Calculated properties

Formula, Case, Theory, Remark, Result
the reaction Al(CH3)3* → Al(CH3)2* + CH3* on Al/Rh-terminated RhAl(110) precovered with 7.9 CH3 per nm², 1.01 nm² cell, r2SCAN+rVV10//rev-vdW-DF2, "the same calculation in rev-vdW-DF2 missed its lab check on clean surfaces' barriers; an adsorbed state may be short-lived; the barrier may be too high, as the path starts above the reactants' lowest state", "forward barrier E_a,fwd, referenced to the adsorbed reactant 1.09 eV"
the reaction Ni(dmap)* → Ni* + dmap* on Al/Ni-terminated NiAl(110) precovered with 5.3 Al(CH3) per nm², "0.94 nm² cell, dmap: 1-dimethylamino-2-propoxide", RPBE//rev-vdW-DF2, the saddle has no imaginary mode on a rigid slab; a lower path may have been missed; DFT didn't follow the whole path, "forward barrier E_a,fwd, referenced to the adsorbed reactant 0.29 eV"
the reaction MoOF4* → MoF4* + O* on Mo(110) precovered with 14.3 Zn per nm², 1.12 nm² cell, RPBE//rev-vdW-DF2, DFT didn't follow the whole path, "forward barrier E_a,fwd, referenced to the adsorbed reactant 1.87 eV; TS energy vs. gas-phase reactant 1.57 eV"
splitting of CH₃OH* into co-products CH₃* and OH* on the (100) face of iridium, -, r2SCAN+rVV10//rev-vdW-DF2, the same calculation in rev-vdW-DF2 missed its lab check, "forward barrier E_a,fwd, referenced to the adsorbed reactant 1.53 eV; TS energy vs. gas-phase reactant 0.60 eV"
splitting of Rh(CH₂CHCH₂)(CO)₂* into co-products Rh(CH₂CHCH₂)(CO)* and CO* on the (100) face of rhodium, -, optB88-vdW//rev-vdW-DF2, the same calculation in rev-vdW-DF2 missed its lab check; it probably has a faster way to split, "forward barrier E_a,fwd, referenced to the adsorbed reactant 0.09 eV; TS energy vs. gas-phase reactant -3.50 eV"
surface reaction Al(CH₃)₃(a) → Al(CH₃)₂(a) + CH₃(a) on Al-terminated RuAl(100) with F preadsorbed at 13.0 atoms nm⁻², lateral cell area: 1.07 nm², RPBE//rev-vdW-DF2, "the surface itself rearranges; the layer rearranges into a higher form than its reference, and a lower one may exist; an earlier saddle may be higher; the reactant is unbound in this method, so this means little", "forward barrier E_a,fwd, referenced to the adsorbed reactant 0.20 eV"
reaction Ru(Me-amd)2(CO)2* → Ru(Me-amd)(CO)2* + Me-amd* on Ru(0001) precovered with 3.8 NH per nm², "1.59 nm² cell, Me-amd: N,N'-dimethylacetamidinate", optB88-vdW//rev-vdW-DF2, "the same calculation in rev-vdW-DF2 missed its lab check on clean surfaces' barriers; the barrier may be far too high, as the path may not begin at the reactant's lowest pose; DFT didn't follow the whole path", "forward barrier E_a,fwd, referenced to the adsorbed reactant 0.43 eV; TS energy vs. gas-phase reactant -3.19 eV"
SiFI₂* dissociation to SiI₂* and F* on NiSi(010) with mixed Ni/Si termination (indexed with b < a < c), -, optB88-vdW//rev-vdW-DF2, the same calculation in rev-vdW-DF2 missed its lab check; further bonds break past the saddle, "forward barrier E_a,fwd, referenced to the adsorbed reactant 0.47 eV"
"H loss from cyclo[CCH₂CHCHCH]* to the surface, giving cyclo[CCHCHCHCH]* + H*, on Hf/N-terminated HfN(100)", -, RPBE//rev-vdW-DF2, -, "forward barrier E_a,fwd, referenced to the adsorbed reactant 0.60 eV"
dissociation of adsorbed SiH₃ into SiH₂* and H* on the Ru/Si-terminated (110) surface of CsCl-type RuSi at an extra Si precoverage of 14.4 nm⁻², lateral cell area: 0.97 nm², r2SCAN+rVV10//rev-vdW-DF2, "the same calculation in rev-vdW-DF2 missed its lab check on clean surfaces' barriers; the surface itself rearranges; the barrier may be too high, as the path starts above the reactants' lowest state", "forward barrier E_a,fwd, referenced to the adsorbed reactant 0.83 eV; reverse E_a relative to isolated adsorbed products 0.99 eV"
Si₂H₆* dissociation into SiH₃SiH₂* and H* on Si-terminated TaSi₂(10-12) with 7.9 preadsorbed Br atoms per nm², lateral cell area: 1.53 nm², rev-vdW-DF2, "this method missed its lab check on clean surfaces' barriers; the surface itself rearranges; it may split as it lands; the layer has a lower arrangement that the search missed; the saddle has no imaginary mode on a rigid slab; the layer rearranges into a higher form than its reference, and a lower one may exist; may include a further rebuilding of the surface; DFT didn't follow the whole path", "forward barrier E_a,fwd, referenced to the adsorbed reactant 1.03 eV"
the reaction CH3N(CH3)CH2CH2* → CH3N(CH3)CHCH2* + H* on Al-terminated Ni2Al3(10-11), -, rev-vdW-DF2, "this method missed its lab check; the barrier may be too low, as DFT didn't follow the whole path", "forward barrier E_a,fwd, referenced to the adsorbed reactant 1.32 eV"
the reaction SiHCl3* → SiHCl2* + Cl* on Si-terminated NiSi2(111) precovered with 1.7 PF3 per nm², 1.15 nm² cell, r2SCAN+rVV10//rev-vdW-DF2, the same calculation in rev-vdW-DF2 missed its lab check on clean surfaces' barriers; DFT didn't follow the whole path, "forward barrier E_a,fwd, referenced to the adsorbed reactant 0.57 eV; TS energy vs. gas-phase reactant 0.14 eV"
the reaction SiCl2F* → SiClF* + Cl* on Si/Ti-terminated C54-TiSi2(131) (axes a < b < c), -, optB88-vdW//rev-vdW-DF2, the same calculation in rev-vdW-DF2 missed its lab check, "forward barrier E_a,fwd, referenced to the adsorbed reactant 0.06 eV"
splitting of surface-bound SiClF₃ into surface-bound SiClF₂ and one fluorine adatom on the molybdenum/silicon-terminated (110) face of tetragonal MoSi₂, -, RPBE//rev-vdW-DF2, "DFT didn't follow the whole path; the reactant is unbound in this method, so this means little", "forward barrier E_a,fwd, referenced to the adsorbed reactant 0.80 eV"
surface reaction Co(CO)₃(NO)(a) → Co(CO)₃(a) + NO(a) on Si-terminated CoSi₂(111) with Cl preadsorbed at 8.1 atoms nm⁻², lateral cell area: 1.12 nm², rev-vdW-DF2, "this method missed its lab check on clean surfaces' barriers; the surface itself rearranges; only an estimate, as no saddle converged", "forward barrier E_a,fwd, referenced to the adsorbed reactant 2.49 eV; TS energy vs. gas-phase reactant 2.20 eV"
reaction Al(dmap)(CH3)* → Al(dmap)* + CH3* on Al/Cu-terminated θ-CuAl2(101), dmap: 1-dimethylamino-2-propoxide, rev-vdW-DF2, this method missed its lab check, "forward barrier E_a,fwd, referenced to the adsorbed reactant 0.95 eV"
reaction Cu(P(CH3)3)(Cp)* → Cu(cyclo[CCHCHCHCH])(P(CH3)3)* + H* on Al/Cu-terminated η2-CuAl(001) (axes b < c < a), -, optB88-vdW//rev-vdW-DF2, the same calculation in rev-vdW-DF2 missed its lab check, "forward barrier E_a,fwd, referenced to the adsorbed reactant 1.12 eV; TS energy vs. gas-phase reactant -0.94 eV"
the reaction SiICH3* → SiCH3* + I* on Si-terminated HfSi(210) (axes b < c < a), -, rev-vdW-DF2, this method missed its lab check; the top lies below the separated reactants or products, "forward barrier E_a,fwd, referenced to the adsorbed reactant 0.17 eV"